Simulation summary

Crystal; System; Functional; Remark; Zn 1s binding energy shift in the initial-state approximation, relative to the Zn mean in the pristine film [eV]; Zn 1s binding energy shift without final-state effects, relative to the same atom in the absence of the defect [eV]
non-crystalline In–Ga–Zn oxide with [In]:[Ga]:[Zn] = 2:1:1; "Zn atom (bonded to 3 O; 3.89 Å from the defect) at an O vacancy (charge 0; the missing O was bonded to 1 In, 1 Ga and 1 Zn; nearest metals Ga at 1.5 Å, In at 1.9 Å, Zn at 2.5 Å, Ga at 3.4 Å and Zn at 3.5 Å)"; DFT (r2SCAN); "not checked against measurements; a learned potential made the glass; with the core hole its sign may differ"; 0.40; -0.06
amorphous InGaZnO4 quenched at 3 K/ps; "Zn atom (bonded to 5 O; to 4 O without the defect; 2.61 Å from the defect) at interstitial H (charge -1; as a hydroxyl; nearest metals Ga at 2.4 Å, Zn at 2.5 Å, Zn at 2.6 Å, In at 2.7 Å and In at 2.8 Å)"; DFT (r2SCAN); "not checked against measurements; a learned potential made the glass; metals trap two of the electrons, and in HSE06 such forms are almost never as stable as charge +1; includes a lasting rearrangement of the glass; without the cell's charged background, about 0.2 eV higher per unit of positive charge; with the core hole its sign may differ"; 0.01; -0.37
amorphous In-Ga-Zn oxide (In:Ga:Zn = 1:3:2); "Zn atom (bonded to 4 O; 3.07 Å from the defect) at an O vacancy holding two H (charge +2; as one H on metal and a hydroxyl; the missing O was bonded to 1 In, 1 Ga and 2 Zn; nearest metals Ga at 1.7 Å, Zn at 2.1 Å, Zn at 2.3 Å, In at 2.8 Å and Ga at 3.5 Å)"; DFT (r2SCAN); "not checked against measurements; a learned potential made the glass; without the cell's charged background, about 0.2 eV higher per unit of positive charge; with the core hole its sign may differ"; 0.04; 0.10
non-crystalline In–Ga–Zn oxide with [In]:[Ga]:[Zn] = 4:2:3; "Zn atom (bonded to 4 O; 3.91 Å from the defect) at interstitial H (charge +1; as a hydroxyl; nearest metals Zn at 2.3 Å, Zn at 2.4 Å, Zn at 2.4 Å, In at 2.5 Å and Ga at 3.0 Å)"; DFT (r2SCAN); "not checked against measurements; a learned potential made the glass; without the cell's charged background, about 0.2 eV higher per unit of positive charge; with the core hole its sign may differ"; 0.33; 0.02
amorphous In-Ga-Zn oxide (In:Ga:Zn = 1:1:2); "Zn atom (bonded to 3 O and 1 H; to 4 O without the defect; 1.98 Å from the defect) at an O vacancy holding two H (charge +2; as one H on metal and a hydroxyl; the missing O was bonded to 1 In and 3 Zn; nearest metals Zn at 2.0 Å, Zn at 2.0 Å, In at 2.1 Å, Zn at 2.4 Å and Zn at 3.6 Å)"; DFT (r2SCAN); "not checked against measurements; a learned potential made the glass; without the cell's charged background, about 0.2 eV higher per unit of positive charge; with the core hole its sign may differ"; 1.16; 1.06
non-crystalline Ga-Zn oxide of metal composition Ga:Zn = 1:5; "Zn atom (bonded to 4 O; 3.70 Å from the defect) at interstitial H (charge -1; as a hydroxyl; nearest metals Zn at 2.3 Å, Zn at 2.4 Å, Ga at 2.5 Å, Zn at 2.5 Å and Zn at 2.6 Å)"; DFT (r2SCAN); "not checked against measurements; a learned potential made the glass; it may ionize in a larger cell; metals trap two of the electrons, and in HSE06 such forms are almost never as stable as charge +1; includes a lasting rearrangement of the glass; without the cell's charged background, about 0.2 eV higher per unit of positive charge; with the core hole its sign may differ"; 0.44; 0.09
non-crystalline In–Ga–Zn oxide with [In]:[Ga]:[Zn] = 1:1:4; "Zn atom (bonded to 4 O; 3.84 Å from the defect) at an O vacancy (charge +2; the missing O was bonded to 1 In and 3 Zn; nearest metals In at 2.0 Å, Zn at 2.4 Å, Zn at 2.4 Å, Zn at 2.5 Å and Zn at 3.1 Å)"; DFT (r2SCAN); "not checked against measurements; a learned potential made the glass; without the cell's charged background, about 0.2 eV higher per unit of positive charge; with the core hole its sign may differ"; 0.17; 0.35
non-crystalline In-Zn oxide of metal composition In:Zn = 1:1; "Zn atom (with a share of the trapped electrons; neighbours O at 1.96, 2.07 and 2.09 Å; nearest metal In at 2.61 Å; 3.09 Å from the defect) at interstitial H (charge -1; as a hydroxyl; nearest metals In at 2.7 Å, In at 2.7 Å, In at 2.9 Å, In at 3.1 Å and Zn at 3.1 Å)"; DFT (r2SCAN); "not checked against measurements; a learned potential made the glass; it may ionize in a larger cell; metals trap two of the electrons, and in HSE06 such forms are almost never as stable as charge +1; includes a lasting rearrangement of the glass; without the cell's charged background, about 0.2 eV higher per unit of positive charge; with the core hole its sign may differ"; 0.66; 0.39
non-crystalline In–Ga–Zn oxide with [In]:[Ga]:[Zn] = 1:3:6; "Zn atom (bonded to 4 O; 2.47 Å from the defect) at an O vacancy holding two H (charge +2; as one H on metal and a hydroxyl; the missing O was bonded to 1 Ga and 3 Zn; nearest metals Ga at 1.8 Å, Zn at 2.1 Å, Zn at 2.3 Å, Zn at 2.8 Å and Zn at 3.3 Å)"; DFT (r2SCAN); "not checked against measurements; a learned potential made the glass; the structure isn't a minimum in HSE06; without the cell's charged background, about 0.2 eV higher per unit of positive charge; with the core hole its sign may differ"; -0.01; 0.08
non-crystalline In-Zn oxide of metal composition In:Zn = 1:5; "Zn atom (bonded to 4 O; to 5 O without the defect; 2.54 Å from the defect) at an O vacancy (charge +2; the missing O was bonded to 4 Zn; nearest metals Zn at 1.9 Å, Zn at 2.0 Å, Zn at 2.1 Å, Zn at 2.5 Å and Zn at 2.9 Å)"; DFT (r2SCAN); "not checked against measurements; a learned potential made the glass; without the cell's charged background, about 0.2 eV higher per unit of positive charge; with the core hole its sign may differ"; 0.39; 0.60
non-crystalline In–Ga–Zn oxide with [In]:[Ga]:[Zn] = 5:1:6; "Zn atom (bonded to 5 O; to 4 O without the defect; 2.61 Å from the defect) at interstitial H (charge +1; as a hydroxyl; nearest metals Zn at 2.6 Å, Ga at 2.7 Å, Zn at 2.8 Å, Zn at 2.8 Å and In at 2.9 Å)"; DFT (r2SCAN); "not checked against measurements; a learned potential made the glass; without the cell's charged background, about 0.2 eV higher per unit of positive charge; with the core hole its sign may differ"; 0.35; 0.29
non-crystalline Ga-Zn oxide of metal composition Ga:Zn = 2:1; "Zn atom (bonded to 4 O; 2.39 Å from the defect) at an O vacancy holding two H (charge +2; as one H on metal and a hydroxyl; the missing O was bonded to 3 Ga; nearest metals Ga at 1.6 Å, Ga at 2.0 Å, Ga at 2.3 Å, Zn at 3.1 Å and Ga at 3.2 Å)"; DFT (r2SCAN); "not checked against measurements; a learned potential made the glass; without the cell's charged background, about 0.2 eV higher per unit of positive charge; with the core hole its sign may differ"; 0.36; 0.61